LAK on r2SCAN geometries gives an O atom (bonded to 2 Ga and 1 Zn; 2.70 Å from the defect) at an O vacancy holding one H (charge +1; as H on metal; the missing O was bonded to 2 In, 1 Ga and 1 Zn; nearest metals In at 2.0 Å, Zn at 2.2 Å, In at 2.8 Å, Ga at 3.3 Å and Ga at 3.5 Å) in a-InGaZnO4 (cooling rate 270 K/ps) (remark: such values missed their lab check; a learned potential made the glass; includes a lasting rearrangement of the glass) a quadrupole coupling C_Q of ¹⁷O of 4.92 MHz.